## trigonal ordered W₀.₅Mo₀.₅Se₀.₅Te₁.₅ (P3m1), ε_biax = -0.5% in the (0001) plane
rev-vdW-DF2 results
strain energy: 0.682 meV per atom
average in-plane stress (tensile positive): -0.846 GPa